crystal; symmetry; theory; remark; lowest ω_opt(Γ) (< 0 if imaginary) [1/cm]
K2NaZnF6; Fm-3m; PET-MAD-S 1.6 (machine-learned potential); -; 22.70
Sc4AgZn5; P4/mmm; MACE-MPA-0 (machine-learned potential); -; 57.10
Ta2Mn; I4/mmm; PBEsol; -; 151.5
TaNbMnB4; Imm2; MACE-MPA-0 (machine-learned potential); -; 152.9
AgZnTe2; I-42d; PET-OMat-S (machine-learned potential); -; 37.08
Hf2ZrNbN4; R-3m; PBEsol; -; 93.46
Sr2AgBi; Fm-3m; MACE-MPA-0 (machine-learned potential); -; 59.76
Cr3CN; Cmcm; PBEsol; -; 117.7
HfZr2N; R-3m; PBEsol; -; 59.42
WMoRu6; P-3m1; PBEsol; -; 98.59
MoRh2Zn; P4/mmm; PET-OMAD-S (machine-learned potential); -; 136.0
Sc4In2O; I4/mmm; SevenNet-0 (machine-learned potential); doubtful: it relaxed to a cell whose proportions differ from the given one's by over 8%; -36.88
CoNiCu4; R-3m; SevenNet-l3i5 (machine-learned potential); -; -26.08
Ca2MoO5; C2; PBEsol; -; 160.7
Ga3Al2N2P3; I-4m2; MACE-MPA-0 (machine-learned potential); -; 79.00
Fe3CoNi; R3m; PET-OMat-S (machine-learned potential); not the ground state; 29.29